Simulation summary

The (0001) facet of hexagonal LaH3O3 (thickness t = 3.8 Å) was studied in HSE06, where its surface energy per unit area equals 0.33 J/m².
The (100) facet of LaRh2SbAs [No. 129] (thickness t = 8.8 Å) was studied in PET-OMat-S (machine-learned potential), where its surface energy per unit area equals 0.94 J/m².
Within PET-OMat-S (machine-learned potential), the (101) facet of Fe5AlSi4 [No. 123] (thickness t = 5.4 Å) is found to have a surface energy per unit area of 2.67 J/m².
Within r2SCAN, the (100) facet of ordered Ta0.5Nb0.5C [No. 129] (thickness t = 4.7 Å) is found to have a surface energy per unit area of 3.50 J/m².
The (10-10) facet of LiF2H [No. 166] (thickness t = 5.2 Å) was studied in vdW-DF2, where its surface energy per unit area equals 0.59 J/m².
The (010) facet of Pb4SnSTe4 [No. 8] (thickness t = 6.9 Å) was studied in LDA (remark: doubtful: it includes the strain energy of another functional's geometry), where its surface energy per unit area equals 0.50 J/m².
Within BEEF-vdW, the (110) facet of TaMo [No. 47] (thickness t = 11.7 Å) (remark: doubtful: it includes the strain energy of another functional's geometry) is found to have a surface energy per unit area of 3.05 J/m².
Within PBEsol, the (110) facet of WMo2Cr [No. 99] (thickness t = 8.7 Å) is found to have a surface energy per unit area of 3.21 J/m².
The (010) facet of Bi2InS4Cl [No. 12] (thickness t = 3.9 Å) was studied in HSE06, where its surface energy per unit area equals 0.14 J/m².
The (010) surface of HgSbTeI [Cm] (8.5 Å film) was studied in HSE06, where its surface energy per unit area equals 0.20 J/m².
Within HSE06, the (101) facet of Ra2TeH2 [No. 139] (thickness t = 4.2 Å) is found to have a surface energy per unit area of 0.39 J/m².
The (100) facet of ordered PbSe0.5Te0.5 [No. 141] (thickness t = 9.4 Å) was studied in r2SCAN, where its surface energy per unit area equals 0.22 J/m².
Within PET-OMAD-S (machine-learned potential), the (10-10) facet of ZrOsAs [No. 189] (thickness t = 22.7 Å) is found to have a surface energy per unit area of 2.19 J/m².
The (100) facet of TiTa [No. 129] (thickness t = 4.9 Å) was studied in EAM (force field), where its surface energy per unit area equals 1.89 J/m².
Within HSE06, the (10-10) facet of Ca2MgAg3 [No. 164] (thickness t = 4.3 Å) (remark: doubtful: it includes the strain energy of another functional's geometry) is found to have a surface energy per unit area of 0.70 J/m².
The (001) facet of ZrGe3 [No. 63] (thickness t = 9.6 Å) was studied in PET-OMat-S (machine-learned potential), where its surface energy per unit area equals 0.94 J/m².
Within LDA, the (010) facet of Ga3Al2P4Sb [No. 8] (thickness t = 5.9 Å) (remark: doubtful: it includes the strain energy of another functional's geometry) is found to have a surface energy per unit area of 0.99 J/m².
The (100) facet of Au5Ag4 [No. 139] (thickness t = 13.0 Å) was studied in PBEsol, where its surface energy per unit area equals 1.27 J/m².
Within AM05, the (010) facet of Rb2TiBr4I2 [No. 12] (thickness t = 11.2 Å) (remark: doubtful: it includes the strain energy of another functional's geometry) is found to have a surface energy per unit area of 0.08 J/m².
Within r2SCAN, the (11-20) facet of HfZr2TiN4 [No. 187] (thickness t = 6.2 Å) is found to have a surface energy per unit area of 2.48 J/m².
Within PET-OMat-S (machine-learned potential), the (110) facet of La4PdAg3 [No. 123] (thickness t = 10.6 Å) is found to have a surface energy per unit area of 0.57 J/m².
Within PBEsol, the (110) facet of Ca3PbH2 [No. 63] (thickness t = 13.9 Å) is found to have a surface energy per unit area of 0.86 J/m².
Within r2SCAN+SOC, the (100) surface of MgIrZn2 [I4/mmm] (7.6 Å film) (remark: doubtful: it includes the strain energy of another functional's geometry) is found to have a surface energy per unit area of 1.56 J/m².
The (11-20) surface of Al5As2Sb3 [R3m] (4.2 Å film) was studied in PBEsol, where its surface energy per unit area equals 0.54 J/m².
Within HSE06, the (100) surface of La2Sc2Bi2P [I4/mmm] (4.8 Å film) (remark: doubtful: it includes the strain energy of another functional's geometry) is found to have a surface energy per unit area of 0.79 J/m².
The (111) surface of Ti6In2O [Fm-3m] (19.1 Å film) was studied in SevenNet-l3i5 (machine-learned potential), where its surface energy per unit area equals 1.37 J/m².
The (100) facet of LuCuAs2 [No. 129] (thickness t = 3.8 Å) was studied in vdW-DF (remark: doubtful: it includes the strain energy of another functional's geometry), where its surface energy per unit area equals 0.88 J/m².
The (001) facet of BaIr4Ge6 [No. 121] (thickness t = 9.0 Å) was studied in HSE12 (remark: doubtful: it includes the strain energy of another functional's geometry), where its surface energy per unit area equals 1.18 J/m².
The (100) facet of Ni6SnTeSe [No. 107] (thickness t = 7.4 Å) was studied in HSEsol (remark: doubtful: it includes the strain energy of another functional's geometry), where its surface energy per unit area equals 1.40 J/m².
The (001) facet of YMnGe [No. 129] (thickness t = 14.3 Å) was studied in MACE-MPA-0 (machine-learned potential), where its surface energy per unit area equals 0.78 J/m².
Within SCAN+rVV10, the (010) facet of BeHg5Te6 [No. 8] (thickness t = 13.5 Å) (remark: doubtful: it includes the strain energy of another functional's geometry) is found to have a surface energy per unit area of 0.21 J/m².
Within vdW-DF2, the (110) facet of Pb2Sn4S3Se3 [No. 10] (thickness t = 7.2 Å) (remark: doubtful: it includes the strain energy of another functional's geometry) is found to have a surface energy per unit area of 0.28 J/m².